We ran r2SCAN meta-GGA on a vacant Si site near the SiO2/Si(001) interface (structural model 3) (4.9 Å into the Si from interface 1, at a site bonded to 4 Si) (remark: one site in one model; a nearby site is lower; a lower state of another sort isn't counted; the same calculation in HSE06 missed its lab check) and found that its E(-1/-2) − E_V, with E_V of Si is 0.35 eV. When H interstitial near the Si(001) interface with HfSiO4 (7.9 Å into the Si from interface 2, the lower (001) face of Si against HfSiO4, bonded to 2 Si at charge +1, bonded to 1 Si at charge -1) is calculated with HSE06 hybrid DFT (remark: one site in one model; this method missed its lab check), the E(+1/-1) − E_V, with E_V of Si is 0.78 eV, the depth of the (+1/-1) transition level below the Si conduction band edge is 0.34 eV, the E_t − E_v (+1/-1), a-HfSiO4 is 4.04 eV and the E_c − E(+1/-1), amorphous HfSiO4 is 1.86 eV.